DFT results

compound & space group & system & functional & share of the heat-carrying phonons' scattering that is by four-phonon collisions at 600 K by the Boltzmann equation in r2SCAN+U [%] & free path beyond which half of the heat is carried at 600 K by the Boltzmann equation in r2SCAN+U [nm] \\
\hline
chromium niobate & I4$_1$md & temperature: 600 & r²SCAN+U & 14.7 & 13.3 \\
MgVO$_3$ & P$\bar{1}$ & temperature: 600 & r²SCAN+U & 8.5 & 14.6 \\